DFT results

formula & system & method & remark & result \\
\hline
MoCl on Cl-precovered Mo(110) (7.1 Cl/nm²) & A = 1.12 nm² & rev-vdW-DF2 & - & shortest bond from adsorbate Mo to surface Mo 2.44 Å; Mo-Cl bond length within the adsorbate 2.31 Å \\
interstitial H in amorphous InGaZnO4 (cooling rate of 3 × 10¹² K/s) & avg. over sites & HISS & a learned potential made the glass; not checked against measurements; some of its traps are shallow in r2SCAN, and may ionise in a larger cell & energy as a hydroxyl beside two trapped electrons less that as a hydride (charge -1) -0.13 eV \\